Computed values

Interstitial Cu in zinc-blende AlAs (space group F-43m) was studied in DD-RSH-CAM (remark: a lower state may be missing; this method missed its lab check), where its most positive thermodynamically stable charge state equals 1 e and its minimum stable charge q_min equals 0.00 e.
Within rev-vdW-DF2, Nb5B6 (space group Cmmm) (remark: not checked against measurements) is found to have a harmonic formation free energy at 200 °C of -0.783 eV/atom, a harmonic formation free energy at 300 °C of -0.779 eV/atom and a harmonic formation free energy at 400 °C of -0.775 eV/atom.
A H_{i} center in theta-aluminum(III) oxide (0 charge state, S = 1/2, symmetry close to Cs) was studied in r2SCAN on HSE06 geometries (remark: this charge is never the stable one), where its total net spin on aluminum atoms equals 0.07 electrons, its total net spin on hydrogen atoms equals 0.54 electrons and its total net spin on oxygen atoms equals 0.40 electrons.
Within rev-vdW-DF2, an α-In2Se3 bilayer with inward-facing fourfold-coordinated sides along the AcBbA BcCaB → AcBbA CaAbC sliding path (biaxial strain of -1%, stacking sequence read from the bottom up, capital letters denote anions) (remark: not checked against measurements; a layer's own planes slip at some shifts, so it may keep its form only by symmetry; sensitive to the choice of valence shells; a change to the β form may be easier than sliding) is found to have an interlayer sliding barrier of 19.03 meV per unit cell and an energy barrier per unit area for interlayer sliding of 1.363 meV/Å².
Within r2SCAN meta-GGA, a free-standing 1.82 nm thick (110) film of NiAl (space group Pm-3m) (9 atomic layers, with 8.6 N atoms/nm² adsorbed in an ordered layer on the top face) (remark: the adsorbed layer is unstable against desorbing as molecules) is found to have an adsorbate height h_N measured from the film's topmost atom of 0.61 Å, a smallest N adatom–Al nearest-neighbour separation of 1.78 Å and a smallest N adatom–Ni nearest-neighbour separation of 1.79 Å.
Sr4Bi3 (space group I-43d) (r2SCAN lattice parameters and atomic positions) was studied in LAK + Boltzmann transport with a constant relaxation time (remark: the same calculation in r2SCAN missed its lab check on Hall coefficients for a constant mean free path; without dispersion, so weakly bound layers or chains may lie too far apart), where its low-field Hall coefficient R_0 at T = 295 K equals 39.2 ×10⁻¹⁰ m³/C.
gaseous SiMe2(tBu) (name: (tert-butyl)dimethylsilicon) was studied in r2SCAN-D4//ωB97X-D3(BJ) (remark: this method's mean absolute error is over its lab check's limit), where its EA_adiab equals 0.82 eV.
Within HSE06 hybrid DFT, a Mg_{Ga} center in β-gallium sesquioxide (charge 0, spin 1/2, on the Ga site with 6 O at a mean 2.00 Å, about C1 symmetry, nucleus: Ga with 6 O at 1.93 to 2.09 Å, 2.09 Å from the atom with the most spin) (remark: the isotropic part lacks core polarization) is found to have a smallest-magnitude principal value of the ⁶⁹Ga hyperfine tensor of -39.7 MHz, an intermediate-magnitude principal value of the ⁶⁹Ga hyperfine tensor of -40.4 MHz and a ⁶⁹Ga principal hyperfine coupling constant (largest in magnitude) of -41.0 MHz.
Within r2SCAN meta-GGA, N_O in amorphous In-Ga oxide (In:Ga = 2:1) (on a host O site, original nearest neighbours Ga (1.92 Å), Ga (1.94 Å) and In (2.06 Å)) (remark: a learned potential made the glass; not checked against measurements, and a related check on crystals missed; a single hole may be bound too weakly; one site in one model; in a larger cell the conduction band may take its electrons) is found to have a (0/-) CTL below the CBM of -0.07 eV and a (0/-) CTL above the VBM of 1.49 eV.
An O atom (bonded to 1 In, 1 Ga and 2 Zn; 2.97 Å from the defect) at interstitial H (charge -1; as H on metal; nearest metals In at 1.8 Å, Zn at 2.0 Å, In at 2.8 Å, Ga at 2.9 Å and Zn at 3.2 Å) in amorphous mixed oxide of indium, gallium and zinc in the atomic proportions 1:3:2 was studied in HSE06 on r2SCAN geometries (remark: such values missed their lab check; a learned potential made the glass; usually not the lowest form at this charge), where its ¹⁷O C_Q equals 3.16 MHz.
Within r2SCAN+rVV10, the reaction N-H* + Ru(cymene)(chd) → N-Ru(cymene)(chd·H)* (Ru(cymene)(chd) = (1,3-cyclohexadiene)(p-cymene)ruthenium) at a full inhibitor layer of acetylacetone (enol) (bound by Hacac + NH2* → C5H7O2* + NH3; 3.4 per nm²), less one molecule per cell, on amorphous Si3N4 with surface densities of 4.3 NH2 and 4.3 NH per nm² (1.16 nm² periodic slab model) (remark: not checked against measurements; a higher saddle may lie on the way; a spectator ligand has slipped on or left its metal; from a constrained structure, not a true saddle; its edge-sharing tetrahedra may be unusually reactive; one patch of a glass that a learned potential made; the slab has a lower form) is found to have an energy of the transition state with respect to the separated reactants of 3.96 eV and an inhibitor-induced shift in transition-state energy (inhibited minus uninhibited surface, each at its best site) of 3.33 eV.
Within PBE0-D3(BJ)//ωB97X-D3(BJ), the gas-phase dissociative ionization e⁻ + InCl(OMe) → InCl + OCH3⁺ (rearranged) + 2 e⁻ (remark: not checked against measurements) is found to have a thermochemical threshold E_th(0 K) of 8.32 eV.
an O vacancy in a stack of monoclinic HfO2(010) sandwiched between Mo(110) electrodes, with an excess of 5.6 O per nm² (3-fold Hf-coordinated site in m-HfO2, 9.8 Å from the electrode's outermost plane at interface 1, 9.4×10¹³ cm⁻²) was studied in HSE06 hybrid DFT (remark: one site in one model; another charge is nearly as low), where its defect charge state with E_F aligned to the electrode Fermi level equals 0.00 e, its number of electrons the electrode gains from the defect, from Bader analysis equals 0.00 and its closest Hf-Hf approach across the vacancy equals 3.28 Å.
Within ωB97M(2)//PBE0-D3(BJ), the gas-phase reaction Rh(EtCp)(cod) + H2 → RhH(cod) + EtCpH (cod: 1,5-cyclooctadiene) (remark: not checked against measurements; far from the other functionals) is found to have a ΔH(298 K) of reaction of 245.7 kJ/mol.
Within scalar-relativistic LDA, an isolated pair of neutral Hg and Tl atoms (lowest electronic state found, spin-unrestricted) (remark: unlike r2SCAN's) is found to have a net number of unpaired electrons at 1.5 Å of 1.
Within a collision-limit estimate on ωB97M-V//PBE0-D3(BJ) with Lindemann falloff, the gas-phase reaction cyclo[C(CH(CH3)2)CH2CH2CH(CH3)CH2CH] → cyclo[C(CH(CH3)2)CH2CH2CH(CH3)CHCH] + H (remark: not checked against measurements) is found to have a log10 of the upper limit to the rate constant in s⁻¹ at 300 °C in 100 Pa of N2 of -14.9.
The nearest metal to an H on metal at an O vacancy holding one H (charge -1; with two electrons trapped on metals) in amorphous mixed oxide of indium, gallium and zinc in the atomic proportions 3:1:1 was studied in LAK on r2SCAN geometries (remark: such values missed their lab check; a learned potential made the glass; most sites may ionize in a larger cell; most sites are probably less stable than at charge +1), where its average magnitude of C_Q(⁶⁷Zn) over 5 such Zn sites equals 19.4 MHz, its lower end of the range of ⁶⁷Zn C_Q magnitudes across 5 sites occupied by zinc equals 15.8 MHz, its highest absolute value of C_Q(⁶⁷Zn) across 5 Zn-occupied sites equals 24.3 MHz and its variability (1 SD) in the magnitude of the ⁶⁷Zn QCC (C_Q) across 5 Zn-occupied sites equals 3.3 MHz.
Within B2GP-PLYP-D3(BJ)//ωB97X-D3(BJ), the gas-phase dissociative electron attachment e⁻ + BMe2Et → BMe2 + C2H5⁻ (remark: not checked against measurements) is found to have a thermochemical threshold E_th(0 K) of 4.50 eV.
The Ga_{Hf}-H_{i} complex in ordered Hf0.5Zr0.5O2 (space group Pc) (polar orthorhombic phase, Hf and Zr in alternate (001) planes, charge 0, C1 symmetry, local vibrational mode: the 2nd highest of 2, a bend or wag of H across its bond to O) was studied in r2SCAN meta-GGA, where its harmonic frequency equals 1102 cm⁻¹, its harmonic wavenumber with deuterium substituted for the hydrogen atom of the defect equals 803 cm⁻¹ and its harmonic wavenumber after ¹⁶O → ¹⁸O isotopic substitution of one oxygen atom 0.98 Å from the defect's hydrogen equals 1101 cm⁻¹.
Within RPBE + dilute-defect thermodynamics, a Vac_{Ti} center in pentatitanium trisilicide (space group P63/mcm) (site of multiplicity 6 and symmetry m2m) (remark: the same calculation in r2SCAN missed its lab check on diffusion in compounds) is found to have an effective formation energy at 300 °C in the stoichiometric crystal of 3.24 eV, an Arrhenius formation energy at 300 °C in Si-rich material (0.2 at.% excess Si) of 2.36 eV and an Arrhenius formation energy at 300 °C in Ti-rich material (0.2 at.% excess Ti) of 3.79 eV.
Within r2SCAN meta-GGA, tungsten silicide (space group I4/mmm) (C11b structure, uniaxial strain perpendicular to (001), in-plane lattice parameters fixed) is found to have a true tensile stress at 1.2% strain of 6.67 GPa, a true tensile stress at 3% strain of 15.3 GPa, a true tensile stress at 6% strain of 26.3 GPa and a true tensile stress at 9% strain of 33.7 GPa.
the gas-phase reaction MoO2Cl2(py) → MoO2Cl2 + pyridine (py: pyridine) was studied in ωB97M(2)//PBE0-D3(BJ) (remark: this method missed its lab check), where its bond dissociation energy at 298 K (as an enthalpy) equals 79.8 kJ/mol.
Within LC-ωPBE-D3(BJ)/SMD//B3LYP-D4 with no outer waters, the change from [NbOF(OH)2(H2O)2] (distorted octahedron, spin multiplicity 1) to [NbOF(OH)2(H2O)] (trigonal bipyramid, spin multiplicity 1) in aqueous medium (water in the balanced reaction taken as liquid) (remark: not checked against measurements) is found to have a ΔG⦵ at 25 °C of 11.8 kJ/mol.
SiMe3(OEt) adsorbed on 4H-SiC(0001), with one OH on each top Si atom (1.02 intact molecules per nm²) was studied in rev-vdW-DF2//r2SCAN+rVV10 (remark: not checked against measurements; an idealized termination), where its adsorption energy, defined as E(adsorbate/surface) − E(surface) − E(free adsorbate) equals -0.51 eV.
Bis(ethylcyclopentadienyl)ruthenium adsorbed on a full inhibitor layer of trimethoxy(phenyl)silane (bound by SiPh(OMe)3 → SiC8H11O2* + CH3O*; 1.1 per nm²) on TiN (100), bare (1.78 nm² periodic slab model) was studied in rev-vdW-DF2//r2SCAN+rVV10 (remark: not checked against measurements), where its non-dissociative adsorption energy (negative if bound) equals -0.82 eV.
the iodine–lutetium neutral-atom pair in isolation (pair energy minus the sum of the isolated-atom energies, lowest state found) was studied in scalar-relativistic PBE0 (remark: not checked against measurements), where its energy relative to the separated atoms at R = 0.4 Å equals 8211.5 eV, its energy relative to the separated atoms at R = 0.45 Å equals 5642.9 eV, its energy relative to the separated atoms at R = 0.5 Å equals 4003.3 eV, its energy relative to the separated atoms at R = 0.6 Å equals 2169.9 eV, its energy relative to the separated atoms at R = 0.7 Å equals 1237.6 eV and its energy relative to the separated atoms at R = 0.8 Å equals 730.3 eV.
AlMe2Cl adsorbed on bare monoclinic ZrO2(-111) (0.75 intact molecules per nm²) was studied in r2SCAN+rVV10 (remark: not checked against measurements; counts from the monomer, though the vapour can be largely dimers), where its adsorption energy, defined as E(adsorbate/surface) − E(surface) − E(free adsorbate) equals -2.84 eV.
Within r2SCAN meta-GGA, the (42-63) twin in hcp Ru (remark: not checked against measurements) is found to have a W_sep (work of separation) of 5.01 J/m^2.
Within rev-vdW-DF2//r2SCAN+rVV10, HfCl4 adsorbed on a full inhibitor layer of 3-hexyne (bound by hexyne → C6H9* + ½ H2; 3.4 per nm²) on clean (110) surface of tungsten (1.48 nm² periodic slab model) (remark: not checked against measurements) is found to have a non-dissociative adsorption energy (negative if bound) of -0.40 eV.
A C atom (bonded to H, 2 C and Zr; one of 5 alike) of intact adsorbed ZrCp(NMe2)3 on Ir(111), with a quarter layer of O in fcc hollows (2×2) (coverage 0.98 per nm²) was studied in r2SCAN on r2SCAN+rVV10 geometries, where its ground-state Bader charge of C equals -0.20 e, its Bader charge on core-ionised C, counting the hole's positive charge equals -1.29 e, its Bader electron gain ΔN of the adsorbate in response to core ionization (overestimates the transferred charge) equals 0.60 and its range of initial-state C 1s core-level shifts among like atoms (max − min) equals 0.17 eV.
a parallel bilayer of boron phosphide on MoS2 with its upper layer shifted 5/6 of the cell's long diagonal from AbA Ab stacking (sites lettered from the bottom, anions in capitals, strained to a common lattice, AbA Bc is at 1/3) was studied in r2SCAN+rVV10 (remark: not checked against measurements), where its energy relative to AbA Bc stacking equals 37.40 meV per unit cell, its van der Waals gap (distance between facing atomic planes) equals 3.631 Å and its out-of-plane potential difference (top minus bottom, in vacuum) equals 147.5 mV.
The B_{Si}-Li_{i} complex in α-quartz silicon(IV) oxide (space group P3221) (charge 0, C1 but nearly C2 symmetry, local vibrational mode: the 4th highest of 4, in a phonon gap) was studied in r2SCAN meta-GGA (remark: may lie within the host's longitudinal optical band), where its mode kinetic energy fraction on the defect B equals 0.66, its modal KE fraction (nearby Si, higher value of 2) equals 0.04, its modal KE fraction (nearby Si, lower value of 2) equals 0.04, its kinetic energy distribution (KED) fraction for the more strongly contributing of 2 O atoms located 1.52 Å from the defect B equals 0.03, its fractional contribution to the mode's kinetic energy from the smaller contributor of 2 oxygen atoms 1.52 Å from the defect's boron equals 0.03 and its kinetic energy distribution (KED) fraction for the more strongly contributing of 2 O atoms located 1.44 Å from the defect B equals 0.03.